Simulation summary

tetragonal TbRu2B2 (I4/mmm), -0.5% strain applied along the [110] axis by DFT-PBEsol -> net magnetic moment μ 1.2 μB/atom
monoclinic MgMn3SeTe3 (C2) by DFT-PBEsol -> net magnetic moment μ 0.0 μB/atom
B2 NiMn (Pm-3m) by AM05 -> net magnetic moment μ 2.2 μB/atom
ZrVN2 (Pmma) by DFT (LDA) -> net magnetic moment μ 0.0 μB/atom